DFT results

With GGA-PBEsol, we obtain for Mg<sub>2</sub>RhAl<sub>2</sub>In [C2/m] a D(E) averaged from about 0.4 eV below to about 0.4 eV above E<sub>F</sub> of 0.362 states/eV per atom, a Hill-averaged shear modulus G<sub>H</sub> of 47.39 GPa, a polycrystalline Young's modulus (Hill) of 120.5 GPa, a largest normal-mode wavenumber at the simulation cell's Brillouin-zone center of 419.3 cm⁻¹, a Poisson's ratio (Hill) of 0.272 and a longitudinal sound speed in the polycrystalline material of 5.532 km s⁻¹.